In6O (R-3m)
functional: HSE06
formation energy: -0.16 eV per atom

LaCdSbS (R-3m)
functional: PBEsol
formation energy: -1.17 eV per atom

Ag3Ni4Co (Cmmm)
functional: LDA
formation energy: 0.29 eV per atom

RhBO3 (R-3c)
functional: RPA@r2SCAN
remark: doubtful: it includes the strain energy of another functional's geometry
formation energy: -1.73 eV per atom

Cu5Si (C2/m)
functional: r²SCAN
formation energy: -0.04 eV per atom

InB4N3P2 (R3m)
functional: revTPSS
remark: doubtful: it includes the strain energy of another functional's geometry
formation energy: -0.03 eV per atom

Mo2WO8 (P-3m1)
functional: LDA
remark: doubtful: it includes the strain energy of another functional's geometry
formation energy: -2.25 eV per atom

Ga2Ir3Ti5 (P3m1)
functional: PET-OMat-S (machine-learned potential)
formation energy: -0.35 eV per atom

Mo3TaSe6Te2 (Cm)
functional: MS-PBEl
remark: doubtful: it includes the strain energy of another functional's geometry
formation energy: -0.53 eV per atom

Sn5C2Si3 (Imm2)
functional: PBEsol
formation energy: 0.78 eV per atom

CeAsSb (P4/nmm)
functional: PBEsol+D3(BJ)
remark: doubtful: it includes the strain energy of another functional's geometry
formation energy: -0.92 eV per atom

NdSiO (C2/m)
functional: r²SCAN
remark: not the ground state
formation energy: -2.28 eV per atom

Ta4IrZn3 (Pmmm)
functional: PBEsol
formation energy: -0.14 eV per atom

CsHN2MoO9 (P21/c)
functional: WC
remark: doubtful: it includes the strain energy of another functional's geometry
formation energy: -1.07 eV per atom

ScTaNi4Ga2 (P-6m2)
functional: r²SCAN
formation energy: -0.50 eV per atom

GaSnMo6 (P4/mmm)
functional: r2SCAN+rVV10+SOC
formation energy: 0.16 eV per atom

InAg (Pm-3m)
functional: PET-MAD-S 1.6 (machine-learned potential)
formation energy: 0.06 eV per atom

BiSnAu (F-43m)
functional: rev-vdW-DF2
formation energy: -0.06 eV per atom

RhLi4O4 (I4/m)
functional: r²SCAN
formation energy: -1.64 eV per atom

WN2 (R-3m)
functional: r²SCAN
formation energy: 0.25 eV per atom

CuAuPtSc (Pmmm)
functional: WC
remark: doubtful: it includes the strain energy of another functional's geometry
formation energy: -0.62 eV per atom

In2Cu2Mg3 (R-3m)
functional: r²SCAN
formation energy: -0.08 eV per atom

Sn3NbSe8 (P-3m1)
functional: HSE06
remark: doubtful: it includes the strain energy of another functional's geometry
formation energy: -0.47 eV per atom

V2SrO4 (Cmcm)
functional: r²SCAN
formation energy: -2.77 eV per atom